Computed values

indium gallium zinc oxide in R3m, rhombohedral, germanium-on-zinc substitution, modeled as ordered, q = +2 defects at 1E20/cm³, no phonon scattering by electrons or holes by PBEsol (partly with r²SCAN force constants) + T-matrix and Boltzmann transport (remark: the same calculation in r2SCAN missed its lab check on dopants that give free carriers; the defect's scattering is probably a little low; the real, disordered material conducts heat much less well) -> in-plane (⊥ c) lattice thermal conductivity at 300 K 22.0 W/(m K), phonon thermal conductivity parallel to the c-axis at T = 300 K 16.1 W/(m K)
amorphous multicomponent oxide with In, Ga and Zn cations in a mole ratio of 4:1:1, O atom (bonded to 2 In, 1 Ga and 1 Zn; 3.68 Å from the defect) at an O vacancy holding one H (charge -1; as H on metal; the missing O was bonded to 3 In and 1 Ga; nearest metals In at 1.6 Å, In at 1.7 Å, In at 2.5 Å, In at 3.3 Å and In at 3.4 Å) by LAK on r²SCAN geometries (remark: such values missed their lab check; a learned potential made the glass; it may ionize in a larger cell; metals trap two of the electrons, and in HSE06 such forms are almost never as stable as charge +1) -> ¹⁷O C_Q 4.29 MHz
freestanding (100)-oriented film of rocksalt MgO (Fm-3m, 8 cation layers thick), 2×2 surface unit cell, area 35 Å², H₂O adsorbed on both sides, 5 on each by r²SCAN+rVV10 (remark: not checked against measurements) -> mean cation–anion bond length in cation layer 1 (numbered from the surface, average of the two faces) 2.104 angstrom, mean cation–anion bond length in cation layer 2 (numbered from the surface, average of the two faces) 2.090 angstrom, mean cation–anion bond length in cation layer 3 (numbered from the surface, average of the two faces) 2.095 angstrom, mean cation–anion bond length in cation layer 4 (numbered from the surface, average of the two faces) 2.093 angstrom
hydrogen interstitial (H_i) in a-In-Ga-Zn-O with In:Ga:Zn = 2:1:1, sample #1, 171 atoms by HSE06 (relaxed in HSE06) + transition-state theory with r²SCAN prefactors (remark: a learned potential made the glass; the activation energy is too high, to judge by measurements) -> log₁₀(D / cm² s⁻¹) in charge state +1 at 100 °C -16.0, log₁₀(D / cm² s⁻¹) in charge state +1 at 200 °C -12.8, log₁₀(D / cm² s⁻¹) in charge state +1 at 300 °C -10.8, log₁₀(D / cm² s⁻¹) in charge state +1 at 400 °C -9.3